We ran PBE0-D3(BJ)//ωB97X-D3(BJ) on gaseous MnO2 (name: manganese dioxide) (remark: not checked against measurements) and found that its vertical electron affinity is 2.16 eV and its adiabatic electron affinity is 2.43 eV. When Ga on Al's site next to interstitial H in alpha-Al2O3 (space group R-3c) (charge +1, C1 symmetry, local vibrational mode: the highest of 3, mainly a stretch of O-H) is calculated with PBEsol at r²SCAN's lattice (remark: rough, as the stretch pulls hard on its neighbours), the harmonic wavenumber is 2902 cm-1. We ran r²SCAN on a Si-for-N substitution in indium mononitride (InN) and found that its distance from the Si atom to its nearest neighbour, N (charge +4) is 1.76 Å and its displacement of the Si atom from the lattice site (charge +4) is 3.09 Å. We ran HSE06 at r²SCAN's lattice on B on Si's site next to a vacancy of O in α-quartz SiO2 (space group P3221) (charge 0, C1 symmetry, local vibrational mode: the 3rd highest of 4, in a phonon gap) (remark: its lab check passed, but had no case like this) and found that its harmonic wavenumber is 935 cm-1. We ran r²SCAN-D4//ωB97X-D3(BJ) on electron-impact cracking of CrO(OH) gas to Cr(OH)⁺ + O + 2e⁻ (remark: not checked against measurements) and found that its thermochemical threshold energy at 0 K is 13.46 eV. When NbPd2 (space group Immm) (r2SCAN structure, axes a < b < c) is calculated with LAK + Boltzmann transport with a constant mean free path (remark: the same calculation in r2SCAN missed its lab check; the mean Hall coefficient's sign depends on the scattering that is assumed; so anisotropic that a polycrystal's value can lie far from the mean), the ordinary weak-field Hall coefficient at 295 K (negative if electron-like) (field along a) is -0.980 ×10⁻¹⁰ m³/C, the ordinary weak-field Hall coefficient at 295 K (negative if electron-like) (field along b) is -1.15 ×10⁻¹⁰ m³/C, the ordinary weak-field Hall coefficient at 295 K (negative if electron-like) (field along c) is 1.02 ×10⁻¹⁰ m³/C and the ordinary weak-field Hall coefficient at 295 K (negative if electron-like) (averaged over directions) is -0.371 ×10⁻¹⁰ m³/C. We ran PBEsol ΔSCF on r²SCAN+rVV10 geometries on an O atom (bonded to C, and to Ti of the surface) of intact adsorbed acetylacetone (enol) on clean C54-TiSi2(001) slab (adsorbate coverage of 0.64 per nm²) (remark: its lab check passed, but had no case like this; the thin slab distorts; the surface is metastable, as it has a lower form) and found that its core-level O 1s binding energy (from the Fermi level, calibrated to one measured line) is 531.57 eV. We ran r²SCAN-D4//ωB97X-D3(BJ) on gaseous MnH(CO)3⁺ (sextet, cation of: tricarbonylhydridomanganese) (remark: a ground state's spin is unsure) and found that its electronic energy of the quartet relative to the sextet is -0.36 eV. We ran rev-vdW-DF2 on the band of the bend of OH bonded to two Zr (the higher in wavenumber of 2 such; 6 modes per cell) on hydroxylated monoclinic ZrO2(-111) slab carrying 4.5 bridging OH groups per square nanometer (cell area 1.3 nm²) (remark: such values missed their lab check in r2SCAN+rVV10) and found that its harmonic wavenumber (intensity-weighted mean) is 762 cm-1. We ran r²SCAN on a Ge-for-Ga substitution complexed with a Li-for-Ga substitution in gallium mononitride (GaN) (charge -1, Cs symmetry, local vibrational mode: the 2nd highest of 8, mostly of atoms other than the defect's Li) (remark: may lie within the host's longitudinal optical band) and found that its share of the mode's kinetic energy (on an N 2.01 Å from the defect's Li, the higher in share of 2 such) is 0.26, its share of the mode's kinetic energy (on an N 2.01 Å from the defect's Li, the lower in share of 2 such) is 0.24, its share of the mode's kinetic energy (on an N 2.02 Å from the defect's Li) is 0.15 and its share of the mode's kinetic energy (on a nearby N) is 0.02. We ran r²SCAN on an O atom (neighbours Ga at 1.84 Å (which has 3 O), Zn at 1.89 Å (4 O), Ga at 1.91 Å (4 O); 2.87 Å from the defect) at an O vacancy (charge +1; the missing O was bonded to 2 Ga and 1 Zn; nearest metals Ga at 1.6 Å, Ga at 1.8 Å, Zn at 2.0 Å, Zn at 3.1 Å and Ga at 3.7 Å) in a-InGaZnO4 at a low density of 5.24 g/cm³ (remark: not checked against measurements; a learned potential made the glass; this form is never the stable one in HSE06) and found that its isotropic ¹⁷O hyperfine coupling is -53.6 MHz, its principal ¹⁷O hyperfine value (smallest in size) is -41.5 MHz, its principal ¹⁷O hyperfine value (middle in size) is -42.1 MHz and its principal ¹⁷O hyperfine value (largest in size) is -77.3 MHz. We ran r²SCAN on an In atom (bonded to 6 O; 2.52 Å from the defect) at an O vacancy holding one H (charge +1; as H on metal; the missing O was bonded to 3 In; nearest metals In at 2.0 Å, In at 2.3 Å, In at 2.5 Å, Zn at 3.6 Å and In at 3.7 Å) in amorphous 3:1:2 indium-gallium-zinc oxide (remark: not checked against measurements; a learned potential made the glass; without the cell's charged background, about 0.2 eV higher per unit of positive charge; with the core hole its sign may differ) and found that its initial-state In 1s binding-energy shift (relative to its element's mean in the defect-free film) is 0.40 eV and its initial-state In 1s binding-energy shift (relative to the same atom without the defect) is 0.49 eV. When gaseous nPrSH (name: 1-propanethiol) is calculated with ωB97M-V//ωB97X-D3(BJ), the vertical ionization energy is 9.19 eV and the adiabatic ionization energy is 9.08 eV. We ran PBEsol ΔSCF on r²SCAN+rVV10 geometries on a Cl atom (bonded to Si of the surface) of reacted HfCl4 (split into Cl3FHf (with F from the slab, on F) and Cl (on Si)) on fluorine-passivated Si(111) surface with one F per outermost Si atom (adsorbate coverage of 0.87 per nm²) (remark: not checked against measurements; an idealized termination; other products may be lower) and found that its core-level Cl 2p3/2 binding-energy shift (relative to Cl bonded to Hf in gaseous HfCl4) is -0.87 eV. We ran HSE06 ΔSCF on an O atom (bonded to 3 Al at 1.78 to 1.82 Å; 1.4 Å into the amorphous Al2O3 from the interface) in a stack of Al2O3 on the In-terminated (001) face of InAs (remark: atoms' shifts narrowly missed their lab check; one small model of the interface) and found that its core-level O 1s binding-energy shift (relative to the mean line inside the amorphous Al2O3) is 0.14 eV. When [Ni(C5H7O2)(H2O)4]⁺(aq) (octahedral, triplet, ligand bound by 2 carbonyl O; ligand, in any protonation state: acetylacetonate) is calculated with ωB97M-V/SMD//B3LYP-D4 with no outer waters, the Wiberg bond order from Ni to the ligand's carbonyl O is 0.22, the lowest Wiberg bond order from Ni to water is 0.14 and the highest Wiberg bond order from Ni to water is 0.15. When aqueous Si-O scission with the H3PO4/H3O⁺ pair as the etchant (Si(OH)2F-OSi(OH)3 cluster for SiO2) (3 more waters included explicitly, 1 mol dm⁻³ etchant with its components already associated, proceeds associatively, not by the lowest path found) is calculated with r²SCAN-D4/SMD//B3LYP-D4 (remark: this method missed its lab check), the Gibbs energy barrier at 25 °C (largest rise from the reactants or any minimum reached first) is 50.5 kJ/mol. When cubic CdAg2Mg (space group Fm-3m) is calculated with GGA-PBEsol (remark: not checked against measurements), the product ρλ of resistivity and mean free path (constant mean free path) is 9.19 ×10⁻¹⁶ Ω m². We ran r²SCAN on a Si₂Ge-back-bonded Ge dangling bond near the interface of SiO2 with strain-free Si0.25Ge0.75(001) (1.4 angstroms inside the Si0.25Ge0.75 from interface 1) (remark: one site in one model; one charge is only metastable; the same calculation in HSE06 failed its lab check on Si and SiC) and found that its transition level above valence band of Si0.25Ge0.75 (+1/0) is -0.28 eV. We ran rev-vdW-DF2 on As in place of one Mo atom 4.6 Å below the Mo(100) surface (remark: this method missed its lab check on pure metals) and found that its substitution energy (As taken from gaseous AsH3 minus 3/2 H2, Mo returned to solid Mo) is -0.08 eV. We ran PBE0-D3(BJ)/SMD//B3LYP-D4 with no outer waters on the aqueous conversion of [Cu(H3SiO4)(H2O)] (linear, singlet, ligand bound by 1 O, protonated at O ×3) to [Cu(H3SiO4)(H2O)2] (T-shaped, singlet, ligand bound by 1 OH, protonated at O ×2 and coordinated O) (balanced by liquid water; ligand, in any protonation state: silicate) (remark: not checked against measurements) and found that its standard Gibbs energy change at 25 °C is 33.1 kJ/mol. When an In atom (with a share of the trapped electrons; neighbours O at 2.14, 2.23 and 2.27 Å; nearest metal In at 2.88 Å; 3.55 Å from the defect) at interstitial H (charge -1; as a hydroxyl; nearest metals Zn at 2.2 Å, In at 2.4 Å, In at 2.6 Å, Ga at 2.7 Å and Zn at 3.2 Å) in amorphous 4:1:1 indium-gallium-zinc oxide is calculated with r²SCAN (remark: such values missed their lab check, which had only other elements; a learned potential made the glass; the structure isn't a minimum in HSE06; metals trap two of the electrons, and in HSE06 such forms are almost never as stable as charge +1; includes a lasting rearrangement of the glass), the quadrupole coupling C_Q of ¹¹⁵In is -257 MHz and the field-gradient asymmetry η is 0.52. We ran optB88-vdW//r²SCAN+rVV10 on the reaction O-H* + HfCp(NMe2)3 → O-Hf(C5H5)(NMe2)2* + HNMe2 (HfCp(NMe2)3 = (cyclopentadienyl)tris(dimethylamido)hafnium) on Cu2O(100) with 5.6 bridging OH per nm² (a model of copper's native oxide) (1.43 nm² cell) (remark: not checked against measurements) and found that its reaction energy (from the separated reactants to the adsorbed products) is -1.77 eV, its reaction energy (from the separated reactants to the separated products) is -1.56 eV and its desorption energy of the gaseous product is 0.21 eV. We ran ωB97M-V//ωB97X-D3(BJ) on the gas-phase oxidative addition Ir(MeCp) + SiH2Cl2 → Ir(SiH2Cl)(MeCp)Cl (remark: this method missed its lab check on transition metals' reaction enthalpies; strong spin-orbit coupling is left out) and found that its reaction enthalpy at 298 K is -314.3 kJ/mol, its Gibbs energy of reaction at 100 °C and 1 bar is -244.2 kJ/mol, its Gibbs energy of reaction at 200 °C and 1 bar is -224.4 kJ/mol, its Gibbs energy of reaction at 300 °C and 1 bar is -204.7 kJ/mol and its Gibbs energy of reaction at 400 °C and 1 bar is -184.9 kJ/mol.